Computed values

## KTiHF6 (P1)
DFT-r2SCAN results
hole mass along an axis tilted 10° from [111]: 6.9 m₀
hole mass along an axis tilted 5° from [11−1]: 12 m₀

## CoGaRhO4 (P4_122)
r2SCAN+U results
hole effective mass mh* in the (001) plane: 6.4 m₀
hole eff. mass (c direction): 4.0 m₀

## Mg2InMoO6 (P1)
r2SCAN+U results
mh* (12° from b*): 5.0 m₀
hole mass along an axis tilted 26° from [11−1]: 16 m₀
mh at 7° to [001]: 20 m₀

## Cr3Sb(PO4)4 (Pm)
r2SCAN+U results
hole effective mass along the b axis: 1.6 m₀
hole effective mass mh* at 2° from [100]: 8.1 m₀
m* of holes at 2° from the normal to (001): 41 m₀

## Ba3(SH)4S (P-3m1)
r2SCAN+rVV10 results
hole effective mass mh* in the (001) plane: 1.9 m₀
hole eff. mass (c direction): 16 m₀

## Cs2SnTe3O12 (R-3m)
DFT-r2SCAN results
hole effective mass mh* in the (001) plane: 4.7 m₀
hole eff. mass (c direction): 2.3 m₀

## Rb2LiCrI6 (C2/m)
r2SCAN+U+rVV10 results
hole effective mass along the b axis: 0.71 m₀
hole mass along an axis tilted 3° from [10−1]: 0.94 m₀
m* of holes at 28° from the normal to (001): 3.6 m₀

## Li2SiSe3 (Cmc2_1)
DFT-r2SCAN results
hole eff. mass (c direction): 0.72 m₀
effective mass of holes in the a direction: 1.5 m₀
hole effective mass along the b axis: 3.1 m₀

## C20H20Cl2N2O4 (P-1)
r2SCAN+rVV10 results
mh* (15° from b*): 2.6 m₀
mh at 15° to [001]: 8.2 m₀

## Nb2Rh2GaSb (I-42d)
DFT-r2SCAN results
hole effective mass mh* in the (001) plane: 0.38 m₀
hole eff. mass (c direction): 1.6 m₀

## Ti6O11 (P-1)
r2SCAN+U results
hole mass along an axis tilted 3° from [1−10]: 2.9 m₀
hole mass along an axis tilted 21° from [110]: 19 m₀

## AgCd2TeO6 (P1)
DFT-r2SCAN results
hole effective mass mh* at 17° from [100]: 2.1 m₀
hole effective mass mh* at 11° from [010]: 5.1 m₀
m* of holes at 13° from the normal to (001): 23 m₀